With LDA, we obtain for Ta₆B₄AlSi in C2/m a calculated band gap of 0.00 eV.
With MACE-MPA-0 (machine-learned potential), we obtain for a Bi_{Mo} center in WMoSTe₃ in P3m1 (1 out of 4) (remark: doubtful: it includes the strain energy of another functional's geometry) a substitution energy of 3.04 eV.